First-principles data

According to r²SCAN, the neutral point defect V_Rh (next to 6 Mo and 6 Rh) in MoRh2 in Cmcm, no. 63 (in the rhodium-rich limit, using a cell of 36 atoms) has a ΔE_f of 2.7 eV.

According to vdW-DF3-opt2, the neutral point defect V_La (next to 3 S and 3 Se) in La8GeSe4S3 in R-3m, no. 166 (32 atoms per supercell, pure elements as reference) (remark: doubtful: it includes the strain energy of another functional's geometry) has a ΔE_f of 2.5 eV.